formula & space group & theory & result \\
\hline
VPo2 & C2/m, no. 12 & r²SCAN with spin-orbit coupling in second variation & μ_orb of the most magnetic atom (r2SCAN) 0.054 μ_B \\
NiAlTaO6 & Pnn2, no. 34 & r²SCAN+U & crystallographic density Dx 6.55 g/cm³; formation energy ΔEcp relative to the most competing phases 123 meV per atom \\